DFT results

At the PBEsol ΔSCF on r2SCAN+rVV10 geometries level, an N atom (bonded to 2 C and Mo, and to Si of the surface) of intact adsorbed Mo(NtBu)2(NMe2)2 on F/a-SiO₂ at 4.1 F atoms nm⁻² (surface concentration Γ = 0.69 nm⁻²) (remark: not checked against measurements; one small patch, and a learned potential made the glass; the surface is metastable, as it has a lower form) shows a core-level N 1s binding-energy shift (relative to N bonded to 2 C and Mo in gaseous Mo(NtBu)2(NMe2)2) of 1.77 eV. At the PBEsol ΔSCF on r2SCAN+rVV10 geometries level, an N atom (in C6H17HfN2O; bonded to 2 C and Hf, and to Ga of the surface) of the adsorbed product of the step O-Hf(NEtMe)3* + H2O → O-Hf(NEtMe)2(OH)* + HNEtMe (earlier: Hf(NEtMe)4 binds at O-H and loses NEtMe as HNEtMe) on OH-terminated amorphous InGaZnO₄ (6.9 OH nm⁻²) (surface concentration Γ = 0.86 nm⁻²) (remark: not checked against measurements; one small patch, and a learned potential made the glass; the surface is metastable, as it has a lower form; the product may have lower forms) shows a core-level N 1s binding-energy shift (relative to N bonded to 2 C and Hf in gaseous Hf(NEtMe)4) of 0.13 eV. According to r2SCAN ΔSCF on r2SCAN+rVV10 geometries, an N atom (in C5H14NOSn; bonded to 2 C and Sn, and to Zn of the surface) of the adsorbed product of the step O-Sn(iPr)(NMe2)2* + H2O → O-Sn(iPr)(NMe2)(OH)* + HNMe2 (earlier: Sn(iPr)(NMe2)3 binds at O-H and loses NMe2 as HNMe2) on hydroxylated wurtzite ZnO(0001) surface with 5.6 OH per nm² in bridge sites (surface concentration Γ = 0.92 nm⁻²) (remark: not checked against measurements; the slab has an unscreened polarization field; the product may have lower forms) has a core-level N 1s binding-energy shift (relative to N bonded to 2 C and Sn in gaseous Sn(iPr)(NMe2)3) of -1.70 eV, an initial-state part of the N 1s shift (relative to N bonded to 2 C and Sn in gaseous Sn(iPr)(NMe2)3) of -0.48 eV and a final-state (screening) part of the N 1s shift (relative to N bonded to 2 C and Sn in gaseous Sn(iPr)(NMe2)3) of -1.22 eV. According to PBEsol ΔSCF on HSE06 geometries, an N atom (bonded to 4 Ga at 1.94 to 1.99 Å; 3.1 Å from the defect's centre; 6.0 Å into the GaN from the interface at the N face (000-1) of GaN) at an N vacancy (charge 0; spin moment 1 μB; 6.0 Å into the GaN from the interface at the N face (000-1) of GaN) in a stack of Si3N4 on the polar faces of GaN (remark: atoms' shifts narrowly missed their lab check; one small model of the interface; the mean of any spin-split line) has a core-level N 1s binding-energy shift (relative to the same atom without the defect) of -0.01 eV. At the PBEsol ΔSCF on r2SCAN+rVV10 geometries level, an N atom (bonded to 2 C and Zr, and to Cu of the surface; one of 2 alike) of intact adsorbed Zr(NEtMe)4 on bare Cu(111) surface (surface concentration Γ = 0.67 nm⁻²) (remark: not checked against measurements) shows a core-level N 1s binding-energy shift (relative to N bonded to 2 C and Zr in gaseous Zr(NEtMe)4, after adding the adsorbate-free surface's work function) of 0.28 eV. At the r2SCAN ΔSCF on r2SCAN+rVV10 geometries level, an N atom (in C6H19N3OTa; bonded to 2 C and Ta; accepting an H bond from O; one of 2 alike) of the adsorbed product of the step O-Ta(NMe2)4* + H2O → O-Ta(NMe2)3(OH)* + HNMe2 (earlier: Ta(NMe2)5 binds at O-H and loses NMe2 as HNMe2) on hydroxylated hexagonal La2O3(0001), with 10.0 OH per nm² (coverage 0.83 per nm²) (remark: not checked against measurements; one of several forms of this termination; the surface is metastable, as it has a lower form; the product may have lower forms; a little less sure, as it converged slowly) shows a core-level N 1s binding-energy shift (relative to N bonded to 2 C and Ta in gaseous Ta(NMe2)5, a mean over 5 such atoms) of -1.51 eV and a final-state (screening) part of the N 1s shift (relative to N bonded to 2 C and Ta in gaseous Ta(NMe2)5, a mean over 5 such atoms) of -0.75 eV. According to LAK ΔSCF on r2SCAN geometries, an N atom (bonded to 5 Ti at 2.04 to 2.10 Å; 2.3 Å from the defect's centre; 2.2 Å into the electrode from the electrode's outer plane) at a Ti vacancy (in the electrode's outer plane) in a stack of monoclinic HfO₂(010) sandwiched between TiN(001) electrodes with an excess of 3.7 O atoms/nm² (remark: atoms' shifts narrowly missed their lab check; one small model of the interface; includes a wider rearrangement of the stack; atoms move off their sites) has a core-level N 1s binding-energy shift (relative to the same atom without the defect) of -0.58 eV. According to r2SCAN ΔSCF on HSE06 geometries, an N atom (bonded to 3 Si at 1.78 to 1.80 Å; 2.8 Å from the defect's centre; 1.0 Å into the 4H-SiC from the interface at the C face (000-1) of 4H-SiC) at interstitial H (charge -1; 0.5 Å into the amorphous SiO2 from the interface at the C face (000-1) of 4H-SiC) in a stack of SiO₂/4H-SiC structure (polar faces) after nitridation (remark: atoms' shifts narrowly missed their lab check; one small model of the interface; its carriers may lie in a trap of the stack's own; the H stays a proton, with its electrons on the stack's own atoms) has a core-level N 1s binding-energy shift (relative to the same atom without the defect) of -0.62 eV. According to HSE06 ΔSCF on r2SCAN geometries, the V_{N}-Hf_{Al} associate in wurtzite AlN [No. 186] (charge -2, atom: N with 3 Al at 1.85 to 1.89 Å and 1 Hf at 2.18 Å, 2.2 Å from the defect) (remark: such values missed their lab check) has a core-level N 1s binding-energy shift (relative to the perfect crystal) of -1.30 eV. At the PBEsol ΔSCF on r2SCAN+rVV10 geometries level, an N atom (in C8H24N4Ta; bonded to 2 C and Ta; one of 2 alike) of the adsorbed product of the step O-H* + Ta(NMe2)5 → O-Ta(NMe2)4* + HNMe2 on hydroxylated monoclinic HfO2(001), with 7.6 bridging OH per nm² (coverage 0.95 per nm²) (remark: not checked against measurements; the product may have lower forms) shows a core-level N 1s binding-energy shift (relative to N bonded to 2 C and Ta in gaseous Ta(NMe2)5, a mean over 5 such atoms) of -0.07 eV. At the HSE06 ΔSCF on r2SCAN geometries level, the Beᵢ-Mg_{Ga} associate in hexagonal GaN (charge +1, atom: N with 1 Be at 1.66 Å, 3 Ga at 1.99 to 2.06 Å and 1 Mg at 2.11 Å, 1.7 Å from the defect) (remark: such values missed their lab check) shows a core-level N 1s binding-energy shift (relative to the perfect crystal) of 0.67 eV. At the PBEsol ΔSCF on r2SCAN+rVV10 geometries level, an N atom (in C2H6N; bonded to 2 C, and to Ge of the surface) of the adsorbed product of the step Ta(NMe2)5 → Ta(NMe2)4* + NMe2* on Ge(100)-p(2×2) (clean, buckled dimers) (surface concentration Γ = 0.78 nm⁻²) (remark: not checked against measurements; the product may have lower forms) shows a core-level N 1s binding-energy shift (relative to N bonded to 2 C and Ta in gaseous Ta(NMe2)5, a mean over 5 such atoms) of -0.12 eV.